DFT results

H8Si7O3F6 (P1) was studied in r²SCAN+rVV10, where its theoretical band gap equals 3.4 eV.
Within r²SCAN, K2HfAs6O12 (P21/c, #14) is found to have a theoretical band gap of 3.7 eV.
Within HSE, TlLaO2 (R-3m, #166) is found to have a theoretical band gap of 2.8 eV.
L-Mg2NF was studied in r²SCAN+D3, where its theoretical band gap equals 3.0 eV.
Within r²SCAN, BaRe2O8 (P-3m1) is found to have a theoretical band gap of 4.5 eV.
Within r²SCAN+rVV10, Gd2SnBr2 (P-3m1, #164) is found to have a theoretical band gap of 0.0 eV.
YZnON (P3m1, #156) was studied in DD-r²SCANH with spin-orbit coupling, where its theoretical band gap equals 3.9 eV.
Within r²SCAN+rVV10, gold sesquioxide (Fdd2, #43) is found to have a theoretical band gap of 1.3 eV.
Within r²SCAN+rVV10, BaPbSb (R-3m) is found to have a theoretical band gap of 0.0 eV.
Ti3O4F4 (Cmmm, #65) was studied in r²SCAN, where its theoretical band gap equals 2.2 eV.
Within r²SCAN, Pd3In7 (Im-3m) is found to have a theoretical band gap of 0.0 eV.
Within HSE, Bi2AlSe2BrCl4 (P-1) is found to have a theoretical band gap of 1.8 eV.
Within HSE, Tl2HgSnTe4 (I-42m, #121) is found to have a theoretical band gap of 0.5 eV.
Within HSE, trilithium niobate (Pmn21, #31) is found to have a theoretical band gap of 6.9 eV.
Within HSE, KTl2TaSe4 (I-42m) is found to have a theoretical band gap of 2.8 eV.
ordered Cd0.5Zn0.5GeO3 (R3, #146) was studied in an optimally tuned hybrid with spin-orbit coupling, where its theoretical band gap equals 4.5 eV.